DFT results

ErAl2Si2 (P-3m1) / r2SCAN (remark: 4f moments left out) / magnetic moment per atom 0.00 μB per atom
Na3InCl6 (P-31c) / r2SCAN+rVV10 / magnetic moment per atom 0.00 μB per atom
orthorhombic In1 K2 Na1 O3 (Cmme) / r2SCAN / magnetic moment per atom 0.00 μB per atom
Na2ZrN2 (P-3m1) / r2SCAN+rVV10 / magnetic moment per atom 0.00 μB per atom
ReB2 (P63/mmc) / r2SCAN / magnetic moment per atom 0.00 μB per atom
monoclinic lithium potassium molybdate (KLiMoO4) (Cc) / r2SCAN / magnetic moment per atom 0.00 μB per atom
monoclinic Cl6 N2 O2 Pt1 (P2_1/c) / r2SCAN+rVV10 / magnetic moment per atom 0.00 μB per atom
tetragonal Ca1 Ni4 Zn2 (P4_2/mnm) / r2SCAN (remark: the magnetic order is undecided) / magnetic moment per atom 0.00 μB per atom
orthorhombic Ce1 Ge1 Ni1 (Pnma) / r2SCAN / magnetic moment per atom 0.00 μB per atom
trigonal Cu1 F4 Na3 (P-3m1) / r2SCAN / magnetic moment per atom 0.00 μB per atom
tetragonal Pd2 Tl1 Tm3 Y2 (I-42m) / r2SCAN (remark: 4f moments left out) / magnetic moment per atom 0.09 μB per atom
cubic Ag2 Cd1 Mg1 (Fm-3m) / PBE / magnetic moment per atom 0.00 μB per atom
PaAuHg2 (Fm-3m) / r2SCAN / magnetic moment per atom 0.00 μB per atom
LaScO3 (Imma) / r2SCAN / magnetic moment per atom 0.00 μB per atom
CaAlTaO5 (C2/c) / r2SCAN / magnetic moment per atom 0.00 μB per atom
orthorhombic Al1 Pt1 Y1 (Pnma) / r2SCAN / magnetic moment per atom 0.00 μB per atom
tetragonal Cu1 Mg2 Sb2 (I-42d) / r2SCAN / magnetic moment per atom 0.00 μB per atom
rhombohedral Cs1 Te2 Zr1 (R-3m) / r2SCAN+rVV10 / magnetic moment per atom 0.12 μB per atom
trigonal Ac3 C7 Th6 (P-3m1) / r2SCAN+rVV10 / magnetic moment per atom 0.06 μB per atom
orthorhombic Au6 Cs1 Cu3 (Cmmm) / PBE / magnetic moment per atom 0.00 μB per atom
hexagonal Pb2 Pt3 Tl1 (P6/mmm) / r2SCAN / magnetic moment per atom 0.00 μB per atom
Heusler Pd2ZrAl (Fm-3m) / r2SCAN / magnetic moment per atom 0.00 μB per atom
monoclinic Ge1 O4 Sn1 (P2/c) / r2SCAN / magnetic moment per atom 0.00 μB per atom
Rb2ZrO3 (Cmcm) / r2SCAN / magnetic moment per atom 0.00 μB per atom
Hf2P3S (P4/nmm) / r2SCAN+rVV10 / magnetic moment per atom 0.00 μB per atom
triclinic Br2 Nb1 S2 (P-1) / r2SCAN+rVV10 / magnetic moment per atom 0.00 μB per atom
orthorhombic As1 Ce1 Rh1 (Pnma) / r2SCAN+rVV10 / magnetic moment per atom 0.00 μB per atom
LaGd2Al4 (Immm) / r2SCAN / magnetic moment per atom 2.26 μB per atom
ThNiSbN (P4/nmm) / r2SCAN / magnetic moment per atom 0.00 μB per atom
tetragonal Ru2 Si2 Tb1 (I4/mmm) / r2SCAN (remark: 4f moments left out) / magnetic moment per atom 0.00 μB per atom
orthorhombic As1 Nb8 Se1 (Amm2) / r2SCAN / magnetic moment per atom 0.00 μB per atom
orthorhombic Ag1 Cu2 Pd2 Y1 (Imm2) / r2SCAN / magnetic moment per atom 0.00 μB per atom